Calculated properties

Formula & Space group & Theory & Volume [Å^3/atom] \\
\hline
ordered Cd$_{0.75}$Hg$_{0.25}$Se & P$\bar{4}$3m & DFT-LDA & 27.5 \\
ordered Ga$_{0.5}$In$_{0.5}$N & R$\bar{3}$m & MACE-MPA-0 (machine-learned potential) & 11.3 \\